First-principles data

Formula, Symmetry, Case, Theory, Remark, Result
pristine cobalt (0001) substrate, -, "C atom (in CO; bonded to O, and to Co of the surface) of the adsorbed product of the step CCTBA → CO* + C11H10Co2O5* (CCTBA dissociates at its Co-C bond), adsorbed at a surface density of 1.19 × 10¹⁴ per cm²", r²SCAN on r²SCAN+rVV10 geometries, the product may have lower forms, "initial-state Bader charge of C (no core hole) 0.82 e; final-state partial charge on C from Bader analysis, including the charge of the core hole 0.14 e; ground-state spin moment localized on C -0.03 Bohr magnetons; local spin moment of C in the presence of the core hole -0.12 Bohr magnetons; Bader electrons gained by the adsorbate upon core-hole creation (overestimates the charge transfer) 1.12"
splitting of chemisorbed CH₃CH₂CH₂ into adsorbed CH₃CHCH₂ and a hydrogen adatom on Al-terminated NiAl(100), -, -, harmonic transition-state theory on r²SCAN+rVV10//rev-vdW-DF2, "the same calculation in rev-vdW-DF2 missed its lab check on barriers; the barrier may be too low, as DFT didn't follow the whole path", log10 of the forward rate coefficient in s⁻¹ at 200 °C 4.0; log10 of the forward rate coefficient in s⁻¹ at 300 °C 5.5; log10 of the forward rate coefficient in s⁻¹ at 400 °C 6.7; base-10 logarithm of the per-site reverse rate constant in s⁻¹ at 300 °C and unit coverages 1.8
Mo, Im-3m, "Ru-F pair (Ru on Mo's site and F off-centre on a vacant Mo site), 108-site supercell, 3.75 Å apart, on lattice sites 4.46 Å apart, sharing 2 host neighbours, F beside 5 Mo", r2SCAN, -, change in total relaxation volume on association of the two defects 0.2 Å3; greatest distance moved by a host atom 0.09 angstrom; Bader charge on Ru -0.83 e; minimum Ru-Mo distance 2.74 angstrom; displacement of Ru from the ideal lattice site 0.01 angstrom; Bader charge on F -0.79 e
"hydroxylated α-cristobalite SiO₂(101) (single silanols, 4.9 OH/nm²)", -, "band of the antisymmetric C-H stretch of CH3 bonded to C (4 modes per cell) at the reacting site after the step O-H* + SiMe3(NEt2) → O-SiMe2(NEt2)* + CH4, cell area 1.6 nm²", rev-vdW-DF2, the product may have lower forms, average bond length for the stretching mode 1.101 angstrom
surface reaction SiH₂I₂* → SiHI₂* + H* on silicon-terminated tetragonal MoSi₂(112) precovered with 9.7 CO/nm², -, surface cell area 1.24 nm², harmonic transition-state theory on RPBE//rev-vdW-DF2, "the layer has a lower arrangement that the search missed; the surface itself rearranges; counts from the reactant's rearranged layer; the top may be too high, as its layer is in a higher form than the reactant's; may include a further rebuilding of the surface", "log10 of the reactive sticking coefficient at 300 °C, neglecting site blocking by the layer -46.6"
amorphous Ta₂O₅ with a surface OH density of 4.7 nm⁻², -, "C atom (bonded to H and 2 C; one of 3 alike) of intact adsorbed pyridine, adsorbed at a surface density of 0.79 × 10¹⁴ per cm²", HSE06 ΔSCF on r²SCAN+rVV10 geometries, "not checked against measurements; one small patch, and a learned potential made the glass; the surface is metastable, as it has a lower form", "C 1s core-level shift relative to C bonded to H and 2 C in gas-phase pyridine, averaged over 3 such atoms -0.79 eV"
gaseous Nb(SH)3, -, name: tris(sulfanyl)niobium, binary-encounter-Bethe (BEB) theory on G0W0 levels//ωB97X-D3(BJ), not checked against measurements, maximum total EI cross section 18.9 Å²; electron energy E_max at peak ionization cross section 60 eV
amorphous indium zinc oxide with an atomic In:Zn ratio of 2:1, -, "O atom (bonded to 3 In and 1 Zn; 3.75 Å from the defect) at interstitial H (charge -1; as a hydroxyl; nearest metals Zn at 2.5 Å, In at 2.6 Å, In at 2.6 Å, Zn at 2.7 Å and In at 2.9 Å)", r2SCAN, "not checked against measurements; a learned potential made the glass; it may ionize in a larger cell; metals trap two of the electrons, and in HSE06 such forms are almost never as stable as charge +1; includes a lasting rearrangement of the glass; without the cell's charged background, about 0.2 eV higher per unit of positive charge; with the core hole its sign may differ", O 1s BE shift (initial state only) vs. mean O BE of the defect-free film 0.57 eV; initial-state O 1s core-level shift (CLS) from the same atom's binding energy in the pristine structure 0.20 eV
germanium, Fd3̄m, "Ag on an interstitial site at the Shockley partial with a 30° angle between Burgers vector and dislocation line, Burgers vector 1/6⟨112⟩, line along ⟨110⟩, glide plane (111), core structure: glide set, with its core atoms paired along the line, one defect per 16.1 Å of line", dielectric-dependent r²SCAN hybrid on r²SCAN geometries, the same calculation in r2SCAN missed its lab check in Si; an electronic state is unsure, "segregation energy to the dislocation for charge state +1, sign chosen so that positive means attraction 1.14 eV"
N_O defect near the interface between amorphous Al₂O₃ and the amorphous InGaZnO₄ beneath it, -, "z = 0.2 Å into amorphous InGaZnO₄, with z = 0 at interface 1", HISS, one site in one model; shallow levels aren't counted; includes a wider rearrangement of the stack; a more oxidized form may be more stable; its depth differs with its charge, stable charge state q at E_F = E_V (amorphous InGaZnO₄) 5 e
zinc telluride, F4̄3m, "O_Te, charge q = 0, with off-site relaxation of O", HSE06 (partly with r²SCAN force constants) + T-matrix and Boltzmann transport, the same calculation in r2SCAN missed its lab check, "lattice thermal conductivity at room temperature for a defect concentration of 1 × 10¹⁷ cm⁻³ 17.9 W/(m·K); 300 K lattice thermal conductivity at a defect density of 1E18 cm-3 17.5 W/(m·K); 300 K lattice thermal conductivity at a defect density of 1E19 cm-3 14.9 W/(m·K); lattice thermal conductivity at room temperature for a defect concentration of 1 × 10²⁰ cm⁻³ 8.14 W/(m·K); lattice thermal conductivity κ_L (300 K, 1e21 defects/cm³) 2.78 W/(m·K)"
a-InGaZnO₄ (cooling rate 270 K/ps), -, "O atom (bonded to 2 In, 1 Ga and 1 Zn; 3.92 Å from the defect) at an O vacancy with one H 4.0 Å away (charge +1; as H on metal; the missing O was bonded to 1 In and 2 Zn; the metals nearest to the vacant site are Zn at 1.8 Å, In at 2.2 Å, Zn at 2.3 Å, In at 2.8 Å and Ga at 3.1 Å)", LAK on r²SCAN geometries, such values missed their lab check; a learned potential made the glass; includes a lasting rearrangement of the glass, ¹⁷O quadrupole coupling constant (C_Q) 2.30 MHz
wurtzite aluminum nitride, P6₃mc, "Si_Al–Ge_Al, charge +1, spin 1/2, about Cs symmetry, nucleus: Ge with 4 N at 1.93 to 2.24 Å, part of the defect and with the most spin", DD-PBE0 on HSE06 geometries, this charge is never the stable one; the isotropic part lacks core polarization, isotropic hyperfine coupling A_iso of the ⁷³Ge nucleus -718 MHz; anisotropic ⁷³Ge hyperfine coupling constant b (A∥ = a + 2b) -8.96 MHz
dinickel silicide, Pnma, "Fe_Ni, most stable of the symmetry-inequivalent sites", PBEsol on r²SCAN geometries, -, local magnetic moment on Fe 0.95 Bohr magnetons
baddeleyite-type hafnia, -, "La_Hf–C_O, O sublattice position coordinated by 4 Hf atoms, mean separation 2.20 Å, total spin magnetization 0 μB (charge state -1), 1 μB (charge state -2), metastable state of the -1 defect", r2SCAN, "a lower electronic state was found; such barriers missed their lab check, and real ones can be far lower", "classical thermal barrier for electron capture from the 1D configuration-coordinate model, starting charge state -1 1.13 eV; Marcus barrier for electron capture in charge state -1 1.18 eV"
wurtzite GaN, P63mc, "Li on Ga's site, charge -2, C3v symmetry, local vibrational mode: the 2nd highest of 7, mostly of atoms other than the defect's Li", r2SCAN, may lie within the host's longitudinal optical band, ω_harm 750 cm^-1
short-circuited capacitor of tetragonal P4mm PbZr₀.₅Ti₀.₅O₃(001) with Ir-terminated IrAl(001) electrodes, -, "17 cation planes thick, ending in (Zr,Ti)O2, ordered alloy, CsCl-type IrAl strained to fit the film, abrupt single-domain model, at the interface that the polarization points toward", r²SCAN+rVV10, not checked against measurements; the electrode is strained by up to 5.7%, interplanar distance from the film's interfacial cation layer to the nearest electrode plane 1.88 angstrom; buckling of the first electrode layer 0.00 angstrom; QTAIM charge per unit area on the closer half of the electrode -1.29 e/nm²; average Bader charge per O atom in the film's outermost O layer -1.22 e; furthest extent of the film's oxygen beyond its last cation layer towards the electrode -0.32 angstrom
rhombohedral bismuth(III) telluride, -, Pd_Bi, r²SCAN+rVV10, -, "net atomic charge of Pd from Bader analysis, defect charge state 0 0.01 e; net atomic charge of Pd from Bader analysis, defect charge state -3 -0.29 e"
interstitial H near SiO₂ on polar Al₀.₂₅Ga₀.₇₅N faces, -, "3.4 Å into the Al0.25Ga0.75N from interface 1, the metal face, (0001), of Al0.25Ga0.75N against SiO2, bonded to 1 N at charge +1, bonded to 2 Al + 1 Ga at charge -1, Fermi level at the VBM of Al0.25Ga0.75N, against H2 molecules", HISS, "one site in one model; the H stays a proton, with its electrons on the stack's own atoms; not checked against measurements", E_f (q = 0) 2.61 eV
zincblende indium(III) phosphide, -, "Rh_In, charge +2, atom: In with 4 P at 2.55 to 2.65 Å, 4.1 Å from the defect", r²SCAN ΔSCF, "such values missed their lab check, which had only other elements; one k-point can split like atoms by about 0.3 eV", change in indium 3d binding energy from its perfect-crystal value 0.39 eV; initial-state term of ΔE_B(In 3d) (defective minus perfect crystal) 0.46 eV; ΔE_B(In 3d) due to final-state effects (vs. the pristine host) -0.07 eV
amorphous 3:1:2 indium-gallium-zinc oxide, -, "O atom (bonded to 3 In and 1 Zn; 3.99 Å from the defect) at interstitial H (charge -1; as H on metal; nearest metals In at 1.8 Å, Zn at 2.0 Å, Ga at 2.7 Å, In at 2.8 Å and Zn at 2.9 Å)", r2SCAN, "not checked against measurements; a learned potential made the glass; usually not the lowest form at this charge; includes a lasting rearrangement of the glass; without the cell's charged background, about 0.2 eV higher per unit of positive charge; with the core hole its sign may differ", O 1s BE shift (initial state only) vs. mean O BE of the defect-free film 0.16 eV; initial-state O 1s core-level shift (CLS) from the same atom's binding energy in the pristine structure 0.11 eV
ordered Hf₀.₅Zr₀.₅O₂, Pc, "Mn_Hf, polar orthorhombic phase, Hf and Zr in alternate (001) planes, charge +1, spin 2, about C1 symmetry, nucleus: O with 1 Mn at 1.97 Å, 1 Zr at 2.41 Å and 1 Hf at 2.51 Å, 1.97 Å from the atom with the most spin", PBEsol on HSE06 geometries, a state with opposed spins is lower; the ground state is unsure, ¹⁷O isotropic hyperfine coupling constant -6.40 MHz; electron–nuclear dipolar coupling constant T for ¹⁷O (A∥ = A_iso + 2T) -21.9 MHz; ¹⁷O NQCC -7.66 MHz; Voronoi atomic spin population ρ 0.628 electrons
polar Pca2_1 ZrO₂(111) slab between the (0001) faces of two ruthenium electrodes shorted together, -, "6 cation planes thick, hcp Ru strained to fit the film, abrupt single-domain model, polarization counted from cubic fluorite, with 1/2 O added for each outermost cation at its top interface", PBEsol on r²SCAN+rVV10 geometries, "not checked against measurements; such voltages were far off in lab checks, mostly with the wrong sign", V_bi at D = 0 (top electron barrier minus bottom) 0.29 V
SiO₂ on a 4H-SiC(112̄0) substrate, -, C atom (bonded to 3 Si at 1.78 to 1.81 Å; 2.0 Å from the defect's centre; 5.4 Å into the 4H-SiC from the interface) at a Si vacancy (charge -2; spin moment 2 μB; 3.8 Å into the 4H-SiC from the interface) in a stack, PBEsol ΔSCF on HSE06 geometries, atoms' shifts narrowly missed their lab check; one small model of the interface; the mean of any spin-split line, defect-induced shift in the C 1s binding energy of the same atom -2.32 eV
orthorhombic Hf₀.₅Zr₀.₅O₂(100)/amorphous SiO₂ stack, -, added Cl atom (bonded to 1 Zr at 2.42 Å and 2 Hf at 2.52 to 2.82 Å; 0.6 Å into the orthorhombic Hf0.5Zr0.5O2 from the interface) at an O vacancy with added Cl (charge 0; spin moment 1 μB; 0.6 Å into the orthorhombic Hf0.5Zr0.5O2 from the interface) in a stack, HSE06, one small model of the interface; the alloy is an ordered stand-in, "chlorine partial atomic charge (IAO scheme, ground state) -0.16 e"
amorphous 10:1:1 indium-gallium-zinc oxide, -, "O atom (of a hydroxyl; neighbours In at 2.30 Å (which has 6 O), In at 2.31 Å (6 O); H at 0.975 Å; 0.98 Å from the defect) at interstitial H (charge -1; as a hydroxyl; nearest metals In at 2.7 Å, In at 2.8 Å, Zn at 2.9 Å, In at 3.2 Å and In at 3.3 Å)", HSE06 ΔSCF on r²SCAN geometries, "a learned potential made the glass; it may ionize in a larger cell; metals trap two of the electrons, and in HSE06 such forms are almost never as stable as charge +1; without the cell's charged background, about 0.2 eV higher per unit of positive charge", XPS chemical shift ΔE_b of the O 1s level relative to its mean in the defect-free film 0.84 eV
cubic calcium fluoride, -, "Na_Ca–La_Ca, charge-state-specific ground-state geometry", HSE06, the supercell may bias an open shell's anisotropy; not checked against measurements, "(dE_f/dε_∥)_min over orientations, (001) biaxial strain, tension positive, q = +1, E_F = E_VBM -140 meV/%; (dE_f/dε_∥)_max over orientations, (001) biaxial strain, tension positive, q = +1, E_F = E_VBM -79 meV/%; minimum ∂E_form/∂ε over orientations, uniaxial tension along [110] with lateral relaxation, charge state +1, Fermi level at E_v -38 meV/%; maximum strain derivative of the defect formation energy over orientations, uniaxial tension along [110], charge state +1, Fermi level at the VBM -20 meV/%"
Ag_Ru substitutional defect in amorphous Ru₅₀Ti₅₀, -, "mean across local environments, one per site", PBEsol on r²SCAN geometries, not checked against measurements; a learned potential made the glass, substitution energy with bulk Ag and bulk Ru as reference states 1.01 eV
2H-WS₂ (P63/mmc) with a substitutional I_S density of 3.7×10²⁰ cm⁻³ (1% of the S sublattice), -, "periodically doped bulk layered solid, neutral dopants, cell held at the pristine r2SCAN+rVV10 size and shape, no spin-orbit interaction", r²SCAN on r²SCAN+rVV10 geometries, not checked against measurements; its carriers are neither clearly free nor bound, doping-induced valence band edge shift (aligned at the host cores) -0.012 eV; Bloch character retained by the valence band edge 99 %; I contribution to the valence band maximum 0.1 %
amorphous 1:4:1 indium-gallium-zinc oxide, -, "Ga atom (bonded to 5 O at 1.85 to 2.04 Å), pristine structure from quench run 5", r²SCAN with semicore states, such values missed their lab check; a learned potential made the glass, ⁷¹Ga QCC (C_Q) -15.1 MHz
substitutional N on an O site with added H near the amorphous Al₂O₃/amorphous In₃GaZn₂O₈ interface, -, "z = 2.4 Å into amorphous In₃GaZn₂O₈, with z = 0 at interface 1", HSE06, one site in one model; includes a wider rearrangement of the stack; its depth differs with its charge; the passivant doesn't stay bonded at the defect; not checked against measurements, "E_b (positive if bound) vs. interstitial H 5.3 Å into amorphous In₃GaZn₂O₈, E_F at the valence band maximum of amorphous In₃GaZn₂O₈ -1.61 eV; binding energy of H relative to interstitial H at 5.3 Å into the amorphous In₃GaZn₂O₈, positive for bound, E_F at the a-In₃GaZn₂O₈ midgap -1.61 eV"
tetragonal STO, -, "Au_Ti, charge -2, spin 1/2, about C1 symmetry, nucleus: Ti with 6 O at 1.81 to 2.03 Å, 3.92 Å from the atom with the most spin", DD-PBE0 on HSE06 geometries, hardly checked against measurements for such a metal; this charge is never the stable one; some of the distortion may be the host's own, ⁴⁷Ti Fermi contact term a_iso -7.81 MHz; ⁴⁷Ti anisotropic hyperfine coupling b (A∥ = a + 2b) -1.21 MHz